Computed values

According to r2SCAN, an O atom (neighbours Ga at 1.98 Å (which has 5 O), Zn at 2.01 Å (3 O), In at 2.23 Å (6 O), In at 2.23 Å (6 O); 3.23 Å from the defect) at an O vacancy (charge +1; the missing O was bonded to 1 Ga and 3 Zn; nearest metals Zn at 1.8 Å, Zn at 1.9 Å, Zn at 2.6 Å, Ga at 3.0 Å and In at 3.4 Å) in glassy InGaZnO<sub>4</sub> (remark: a learned potential made the glass; this form is never the stable one in HSE06) has a s-projected atomic spin population (PAW sphere) of 0.002 electrons and an atomic p spin population (PAW sphere) of 0.033 electrons.